With r²SCAN, we obtain for tetragonal TmCo₂B₂C (I4/mmm, #139) an average Bader volume per Tm atom of 12.9 Å3, an average Bader volume per Co atom of 11.6 Å3, an average Bader volume per B atom of 6.7 Å3 and an average Bader volume per C atom of 13.5 Å3.

With r2SCAN+rVV10, we obtain for monoclinic NaBiIn₂Cl₆ (P2₁/c, #14) an average Bader volume per Na atom of 9.1 Å3, an average Bader volume per Bi atom of 19.9 Å3, an average Bader volume per In atom of 29.9 Å3 and an average Bader volume per Cl atom of 32.5 Å3.